Calculated properties

Calculations on alpha-AlO(OH) with r²SCAN+rVV10 yield a net magnetic moment μ of 0.0 μ_B/atom.

With r²SCAN+D4, we obtain for AuThN (space group R$\bar{3}$m) a net magnetic moment μ of 0.0 μ_B/atom.

With r²SCAN, we obtain for Nb2MoB6 (space group P6/mmm) (remark: the magnetic order is undecided) a net magnetic moment μ of 0.1 μ_B/atom.

With r²SCAN+rVV10, we obtain for RbCuCl$_{2}$ (space group R$\bar{3}$m) a net magnetic moment μ of 0.0 μ_B/atom.

With HSE06+D3, we obtain for TlCuGa$_{2}$O$_{4}$ (space group C2) a net magnetic moment μ of 0.0 μ_B/atom.

Calculations on BaScCu8 (space group P6/mmm) with r²SCAN yield a net magnetic moment μ of 0.0 μ_B/atom.

With r²SCAN, we obtain for Si$_{6}$P$_{2}$S (space group Pmma) a net magnetic moment μ of 0.0 μ_B/atom.

With r²SCAN+rVV10, we obtain for CuScTe$_{2}$ (space group I$\bar{4}$2d) a net magnetic moment μ of 0.0 μ_B/atom.

Calculations on orthorhombic Mo$_{2}$C with r²SCAN yield a net magnetic moment μ of 0.0 μ_B/atom.

With r²SCAN, we obtain for Na2LiAu3 (space group P63/mmc) a net magnetic moment μ of 0.0 μ_B/atom.

With r²SCAN+rVV10, we obtain for OsTeS (space group P2$_{1}$3) a net magnetic moment μ of 0.0 μ_B/atom.

Calculations on W$_{9}$NiC$_{8}$ (space group P$\bar{6}$m2) with r²SCAN yield a net magnetic moment μ of 0.0 μ_B/atom.

With r²SCAN, we obtain for AcCo$_{2}$P$_{2}$ (space group I4/mmm) (remark: the magnetic order is undecided) a net magnetic moment μ of 0.0 μ_B/atom.

Calculations on LiBiMgCl$_{6}$ (space group R3) with r²SCAN+rVV10 yield a net magnetic moment μ of 0.0 μ_B/atom.

Calculations on NbO2F (space group P4/mmm) with r²SCAN+rVV10 yield a net magnetic moment μ of 0.0 μ_B/atom.

Calculations on Ho$_{3}$Ir (space group Pnma) with r²SCAN (remark: 4f moments left out) yield a net magnetic moment μ of 0.0 μ_B/atom.

With r²SCAN, we obtain for BaTaO$_{3}$ (space group Pm$\bar{3}$m) a net magnetic moment μ of 0.0 μ_B/atom.

With r²SCAN, we obtain for trigonal K$_{3}$NaCr$_{2}$O$_{8}$ a net magnetic moment μ of 0.0 μ_B/atom.

With r²SCAN, we obtain for NbIrSn (space group Pnma) a net magnetic moment μ of 0.0 μ_B/atom.

Calculations on vacancy-ordered double perovskite Cs2PtBr6 (space group Fm-3m) with r²SCAN+rVV10 yield a net magnetic moment μ of 0.0 μ_B/atom.

With HSE06+D3, we obtain for Zn$_{2}$ZrTiN$_{4}$ (space group Pm) a net magnetic moment μ of 0.0 μ_B/atom.

Calculations on Sr(NH$_{2}$)$_{2}$ (space group I4$_{1}$/amd) with r²SCAN yield a net magnetic moment μ of 0.0 μ_B/atom.

Calculations on La$_{4}$O$_{4}$ICl$_{3}$ (space group P4mm) with r²SCAN+rVV10 yield a net magnetic moment μ of 0.0 μ_B/atom.

With r²SCAN+rVV10, we obtain for Li$_{8}$HgCd$_{3}$Cl$_{16}$ (space group Pm) a net magnetic moment μ of 0.0 μ_B/atom.

Calculations on PtPb2 (space group I4/mcm) with r²SCAN+rVV10 yield a net magnetic moment μ of 0.0 μ_B/atom.

With r²SCAN, we obtain for Ca3GeO5 (space group Pmn21) a net magnetic moment μ of 0.0 μ_B/atom.

Calculations on LaRh$_{3}$Be (space group Pm$\bar{3}$m) with r²SCAN (remark: the magnetic order is undecided) yield a net magnetic moment μ of 0.1 μ_B/atom.

Calculations on Li$_{3}$NbO$_{4}$ (space group P2/c) with r²SCAN+rVV10 yield a net magnetic moment μ of 0.0 μ_B/atom.

Calculations on Sr9Ti8GeO27 (space group R-3) with r²SCAN yield a net magnetic moment μ of 0.0 μ_B/atom.

With r²SCAN+rVV10, we obtain for MgGeTe$_{2}$ (space group P$\bar{3}$m1) a net magnetic moment μ of 0.0 μ_B/atom.

With PBEsol, we obtain for Na2CdSiO4 (space group I-4) a net magnetic moment μ of 0.0 μ_B/atom.

Calculations on Cs$_{2}$Sn$_{2}$S$_{3}$ (space group I2$_{1}$3) with r²SCAN+rVV10 yield a net magnetic moment μ of 0.0 μ_B/atom.